DFT results

We ran GGA-PBE on ordered Mg0.5Zn0.5S(11-20) surface (space group R3m, #160) (5.8 Å thick film) and found that its ionization energy is 6.06 eV.